DFT results

With DFT-PBEsol, we obtain for gadolinium-doped o-HfO₂ (Pbcn), dopant content 6.25% of cation sites, compensating oxygen-vacancy content 1.56% of oxygen sites (clamped to the polar phase's (001) plane at -3% biaxial strain, in its own lowest orientation, one quasi-random Hf30Gd2O63 cell) (remark: not checked against measurements) an energy relative to the polar orthorhombic Pca2_1 film of 22.8 meV per formula unit.

Calculations on antipolar o-Hf₀.₅Zr₀.₅O₂ (Pbca) with 12.5% Gd cation substitution compensated by 3.12% vacancies on the O sublattice (clamped to the polar phase's (111) plane at -2% biaxial strain, in its own lowest orientation, one quasi-random Hf14Zr14Gd4O62 cell) with DFT (LDA) (remark: not checked against measurements) yield an energy relative to the polar orthorhombic Pca2_1 film of 4.7 meV per formula unit.